First-principles data

α-cristobalite SiO2(101) with 4.9 single silanols per nm², reaction Ge-O-H* + AlMe3 → Ge-O-AlMe2* + CH4 (next cycle's ligand exchange; following O-H* + GeCl4 → O-GeCl3* + HCl and then O-GeCl3* + H2O → O-GeCl2(OH)* + HCl and then O-GeCl2(OH)* + H2O → O-GeCl(OH)2* + HCl and then O-GeCl(OH)2* + H2O → O-Ge(OH)3* + HCl; the grafted Ge is bonded to one O of the surface), 1.63 nm² cell; r2SCAN+rVV10; ΔZPE (adsorbed reactants → transition state) -0.08 eV; ZPE correction to the TS energy (relative to separated reactants) -0.01 eV; zero-point energy correction to the adsorption energy before reaction 0.07 eV; ΔZPVE from isolated reactants to isolated products 0.05 eV
Si(100)-(2×1) saturated with coadsorbed NH<sub>2</sub> and H (one of each per dimer, NH<sub>2</sub> in a same-side arrangement along the row), etch step (*Si)2(*SiH)Si(NH2) + HCl(g) → (*Si)2(*SiH)SiCl + NH3(g) (HCl replacing NH2), in-plane cell area of 1.18 nm²; r2SCAN+rVV10 (remark: a proton is already shared or passed in the adsorbed state; the saddle covers only a later part of the step); ZPE correction to E<sub>a</sub> (adsorbed state → TS) -0.03 eV